Computed values

At the GGA-PBEsol level, the band of the Si-O stretch of OH bonded to Hf and Si (mixed with the motion of the slab's own bonds; one mode per cell) at the reacting site before the step O-HfCl3* + H2S → O-HfCl2(SH)* + HCl (earlier: HfCl4 binds at O-H and loses Cl as HCl) on α-cristobalite SiO2(101) with a single-silanol density of 4.9 nm⁻² (in-plane cell area of 1.6 nm²) (remark: not checked against measurements; less sure, as it couples to atoms that were held) shows an infrared intensity (per cell, field normal to the surface) of 47 km/mol.